{"formula": "gas-phase reaction Ir(Me-amd)(chd) + H2 → IrH(chd) + HMe-amd", "case": "Me-amd: N,N'-dimethylacetamidinato, chd: 1,3-cyclohexadiene", "xc": "CCSD(T)//PBE0-D3(BJ)", "remark": "not checked against measurements", "reaction enthalpy at 298 K [kJ/mol]": 148.6}
{"formula": "layer of adsorbed (CH3)3CN on silicon-terminated Mo3Si (110)", "case": "supercell area of 2.03 nm²", "xc": "optB88-vdW//rev-vdW-DF2", "remark": "not checked against measurements; a forced packing, past saturation; lies above a mixture of thinner and denser layers in rev-vdW-DF2", "mean formation energy per adsorbate (4.4 per nm², against CH4(g), NH3(g) and H2(g)) [eV]": 2.86}
{"formula": "antipolar o-HfO2 (Pbca) with 3.12% of cation sites occupied by Al and 3.12% by Ta", "case": "zero stress, one Hf30AlTaO64 special quasirandom structure (SQS)", "xc": "r2SCAN+rVV10", "effective coordination number of Al": 5.5, "mean bond length of Al [Å]": 1.980, "effective coordination number of Hf": 6.8, "mean bond length of Hf [Å]": 2.132, "effective coordination number of Ta": 6.7, "mean bond length of Ta [Å]": 2.046}
{"formula": "oxidation of the Si-Si bond in the silicon cluster model Si(SiH3)2(OH)-SiH3 by HOCl in aqueous solution", "case": "+3 explicit H₂O, c(etchant) = 1 mol/L, stepwise oxidation, alternative to the most favorable path found", "xc": "PBE0-D3(BJ)/SMD//B3LYP-D4", "remark": "this method missed its lab check", "Gibbs energy barrier at 25 °C (largest rise from the reactants or any minimum reached first) [kJ/mol]": 79.1}
{"formula": "gas-phase reaction MoEt6 → MoHEt5 + C2H4", "xc": "transition-state theory on r2SCAN-D4//PBE0-D3(BJ)", "remark": "not checked against measurements", "log10 of the high-pressure rate constant in s⁻¹ (200 °C)": 3.1, "log10 of the high-pressure rate constant in s⁻¹ (300 °C)": 5.0, "log10 of the high-pressure rate constant in s⁻¹ (400 °C)": 6.3}
{"formula": "Al(CH3)F2 adsorbed on W(110)", "xc": "rev-vdW-DF2", "remark": "some starts fell apart, so it may be short-lived", "zero-point energy change on adsorption [eV]": 0.01, "net Bader charge on the adsorbate [e]": -0.19, "work function change on adsorption (one adsorbate per 1.14 nm²) [eV]": -0.06, "highest harmonic wavenumber of the adsorbate [cm-1]": 3027}
{"formula": "the aqueous cleavage of the Si-Br bond of Si(SiH3)3-Br (a cluster model of silicon after a halogen's etch) by OH⁻", "case": "3 further explicit waters, etchant at 1 mol/L, direct path with no adduct", "xc": "r2SCAN-D4/SMD//B3LYP-D4", "remark": "this method missed its lab check; the change with temperature is unreliable; rough, as its top isn't a saddle", "log10 of the Eyring rate per bond in s⁻¹ (80 °C, 1 mol/L of etchant)": 5.4}
{"formula": "gaseous SiMe3(O2CH)", "case": "name: (formato)trimethylsilane", "xc": "B2GP-PLYP-D3(BJ)//ωB97X-D3(BJ)", "remark": "not checked against measurements", "vertical ionization energy [eV]": 10.71, "adiabatic ionization energy [eV]": 9.37}
{"formula": "gas-phase reaction TeOBr⁻ → TeO⁻ + Br", "xc": "ωB97M-V//ωB97X-D3(BJ)", "remark": "not checked against measurements; a ground state's spin is unsure", "dissociation energy at 0 K [eV]": 2.51}
{"formula": "bare RuAl(110)", "case": "surface Ru atom (bonded to H, 6 Al and 4 Ru, and to Si of the adsorbate; 0.1 Å above the adsorbate-free surface's top heavy atom; one of 2 alike) beside reacted SiH2Cl2 (split into ClSi (on Ru), 2 × H (on Ru) and Cl (on Al and Ru)), coverage 1.00 per nm²", "xc": "RPBE ΔSCF on r2SCAN+rVV10 geometries", "remark": "its lab check passed, but had no case like this; other products may be lower", "core-level Ru 3d5/2 binding-energy shift (relative to the substrate's own line) [eV]": 0.34}
{"formula": "rutile GeO2", "sg": "P42/mnm", "case": "Ga on Ge's site, charge -1, no free-carrier scattering, 1e20 defects/cm³", "xc": "PBEsol (partly with r2SCAN force constants) + T-matrix and Boltzmann transport", "remark": "the same calculation in r2SCAN missed its lab check on dopants that give free carriers; the defect's scattering is probably a little low", "mean phonon-defect scattering rate (1.5 THz) [ns⁻¹]": 0.028, "mean phonon-defect scattering rate (2 THz) [ns⁻¹]": 0.090, "mean phonon-defect scattering rate (3 THz) [ns⁻¹]": 0.71, "mean phonon-defect scattering rate (4 THz) [ns⁻¹]": 6.4, "mean phonon-defect scattering rate (6 THz) [ns⁻¹]": 16, "mean phonon-defect scattering rate (8 THz) [ns⁻¹]": 26}
{"formula": "amorphous Ga-Zn oxide (Ga:Zn = 1:5)", "case": "O atom (bonded to 3 Zn; 3.64 Å from the defect) at interstitial H (charge -1; as H on metal; nearest metals Zn at 1.6 Å, Zn at 2.7 Å, Zn at 2.8 Å, Zn at 3.0 Å and Zn at 3.2 Å)", "xc": "HSE06 on r2SCAN geometries", "remark": "such values missed their lab check; a learned potential made the glass; usually not the lowest form at this charge; includes a lasting rearrangement of the glass", "quadrupole coupling C_Q of ¹⁷O [MHz]": 4.53}
{"formula": "the reaction OH* → H* + O* on Mo(110) precovered with 10.7 O per nm²", "case": "1.12 nm² cell", "xc": "rev-vdW-DF2", "remark": "this method missed its lab check on clean surfaces' barriers; the layer has a lower arrangement that the search missed", "activation barrier from the adsorbed reactant [eV]": 1.20, "energy of the transition state less that on the clean surface, both relative to the gas [eV]": 0.66}
{"formula": "NiAl(110) with 1.1 Cl per nm² on its terrace", "case": "etch step *NiCl + *Cl → NiCl2(g) (the Ni is an adatom, and takes Cl from the terrace), 0.92 nm² supercell", "xc": "RPBE//r2SCAN+rVV10", "remark": "not checked against measurements; a structure isn't fully relaxed; the open-shell product is less sure", "desorption energy of the gaseous product [eV]": 1.81}
{"formula": "diamond cubic elemental silicon", "case": "substitutional Al impurity next to a substitutional Pt impurity, net charge +1 e", "xc": "r2SCAN", "remark": "such values missed their lab check; one k-point can split like atoms by about 0.3 eV; the frozen core may make Si's shifts 10 to 20% too large", "initial-state Si 2p binding-energy shift from the perfect crystal (mean over 3 atoms 2.9 Å from the defect's centre) [eV]": 0.59, "initial-state Si 2p binding-energy shift from the perfect crystal (mean over 3 atoms 3.1 Å from the defect's centre) [eV]": -0.13, "initial-state Si 2p binding-energy shift from the perfect crystal (mean over 5 atoms 4.0 Å from the defect's centre) [eV]": 0.30, "initial-state Si 2p binding-energy shift from the perfect crystal (mean over 3 atoms 4.8 Å from the defect's centre) [eV]": 0.28}
{"formula": "conversion of CH3C(O)OOH and SiH2(OH)(SbH2) to CH3COOH and SiH2(OH)(OSbH2) in an aqueous medium", "case": "1 M in pure H2O, no dissociation, no explicit solvent waters", "xc": "r2SCAN-D4/SMD//B3LYP-D4", "remark": "checked against only a few measurements", "Gibbs energy of reaction at 25 °C [kJ/mol]": -408.2}
{"formula": "bare (010) surface of NiSi (space group Pnma, b < a and b < c)", "case": "surface Ni atom (bonded to 5 Si, and to Ga of the adsorbate; 0.1 Å above the adsorbate-free surface's top heavy atom) beside reacted GaMe3 (split into CH3Ga (on Ni and Si) and 2 × CH3 (on Si)), θ = 0.89 nm⁻²", "xc": "PBEsol ΔSCF on r2SCAN+rVV10 geometries", "remark": "its lab check passed, but had no case like this; the thin slab distorts; the surface is metastable, as it has a lower form; its calibration, in a metal, may not carry over; other products may be lower", "core-level Ni 2p3/2 binding energy (from the Fermi level, calibrated to one measured line) [eV]": 853.05}
{"formula": "ZrSi2", "sg": "Cmcm", "case": "Zr on Si's site paired with interstitial Si, lowest such form found", "xc": "RPBE + dilute-defect thermodynamics", "remark": "not checked against measurements", "effective (Arrhenius) formation energy at 300 °C (stoichiometric crystal) [eV]": 5.98, "effective (Arrhenius) formation energy at 300 °C (0.2 at.% excess Si) [eV]": 7.01, "effective (Arrhenius) formation energy at 300 °C (0.2 at.% excess Zr) [eV]": 3.95}
{"formula": "isolated neutral Kr–I diatomic system", "case": "zero of energy at infinitely separated atoms, lowest electronic state obtained", "xc": "scalar-relativistic LDA", "remark": "not checked against measurements", "interaction energy (0.7 Å apart) [eV]": 957.2, "interaction energy (0.8 Å apart) [eV]": 583.0, "interaction energy (0.9 Å apart) [eV]": 367.6, "interaction energy (1 Å apart) [eV]": 242.1, "interaction energy (1.1 Å apart) [eV]": 164.8, "interaction energy (1.2 Å apart) [eV]": 114.1}
{"formula": "gas-phase insertion MoH2Cp2 + SiCl2 → MoH(SiHCl2)Cp2", "xc": "ωB97X-D3(BJ)", "Mo-H distance (broken bond, in the product) [Å]": 3.38, "Mo-H Mayer bond order (broken bond, in the product)": 0.00, "Mo-Si distance (new bond in the product) [Å]": 2.44, "Mo-Si Mayer bond order (new bond in the product)": 0.91, "Si-H distance (new bond in the product) [Å]": 1.48, "Si-H Mayer bond order (new bond in the product)": 0.93}
{"formula": "elementary step CH3CH2CHCH2* + * → CH3CHCHCH2* + H* on Ru(0001)", "xc": "optB88-vdW//rev-vdW-DF2", "remark": "not checked against measurements", "reaction energy (each species adsorbed separately) [eV]": -0.36}
{"formula": "hydroxyl-covered monoclinic HfO2(-111) with OH densities of 2.3 nm⁻² (terminal) and 2.3 nm⁻² (bridging)", "case": "F atom (bonded to Cl) of intact adsorbed ClF3, θ = 0.76 nm⁻²", "xc": "PBEsol ΔSCF on r2SCAN+rVV10 geometries", "remark": "its lab check passed, but had no case like this; partly dissociated, with a bond stretched by over 18%; at best metastable, as a reacted form is lower; less sure, as electrons probably drifted into a level that the hole pulls down", "core-level F 1s binding energy (from the vacuum level of the adsorbate-free surface, calibrated to one measured line) [eV]": 689.17}
{"formula": "hexagonal lanthanum sesquioxide", "case": "Ta-for-La substitution", "xc": "G0W0 from r2SCAN + r2SCAN relaxation energies", "remark": "spin-orbit coupling matters here, and is left out; less sure for a partly filled d or f shell; r2SCAN misplaces the host's 4f levels; a charge may not be stable; the host's gap may be too narrow; not converged with the cell's size; not checked against measurements", "transition level above valence band (+2/+1) [eV]": 4.56, "transition level above valence band (+1/0) [eV]": 4.38, "transition level above valence band (-3/-4) [eV]": 5.06}
{"formula": "the aqueous conversion of [VCl(H2O)5]²⁺ (octahedral, triplet) to [VCl(H2O)6]²⁺ (capped trigonal prismatic, triplet)", "case": "balanced by liquid water", "xc": "PBE0-D3(BJ)/SMD//B3LYP-D4 with no outer waters", "remark": "not checked against measurements", "standard Gibbs energy change at 25 °C [kJ/mol]": 44.5}